Compound & Space group & System & Theory & Remark & Change in unrelaxed cleavage energy per W atom with respect to the pristine crystal [eV] & Peak tensile stress in unrelaxed cleavage [GPa] & Peak traction change Δσ$_{max}$/σ$_{max}$,0 relative to the pure crystal [%] \\
\hline
Ru & P6$_3$/mmc, no. 194 & (0001) cleavage through a layer of substitutional W on Ru sites, 3.95 W atoms/nm² (1 per 4 primitive surface cells), charge-neutral supercell, cleaved between atomic layers 2.13 Å apart & r2SCAN & not checked against measurements & 0.22 & 40.6 & 2.6 \\